Simulation summary

Formula & Space group & Functional & Result \\
\hline
tetragonal ZrNiGa$_2$ & I4mm & DFT-r2SCAN & elastic stiffness constant C$_{11}$ 227 GPa; elastic stiffness constant C$_{12}$ 95.4 GPa; elastic stiffness constant C$_{13}$ 103 GPa; elastic stiffness constant C$_{33}$ 231 GPa; elastic stiffness constant C$_{44}$ 98.1 GPa; elastic stiffness constant C$_{66}$ 81.4 GPa \\
La2Pd4BiAs3 & P-4m2 & DFT-r2SCAN & mean atomic volume 20.9 A^3/atom \\
monoclinic K$_2$FeO$_3$ & C2/c & r2SCAN+U & effective mass of electrons along the crystallographic c axis 1.3 m₀ \\
orthorhombic Hf$_2$Ni$_3$Pt$_3$ & Pmmm & DFT-r2SCAN & shortest Hf–Ni bond length 2.69 Å; shortest Ni–Pt bond length 2.70 Å; nearest-neighbour Pt–Pt distance 2.74 Å \\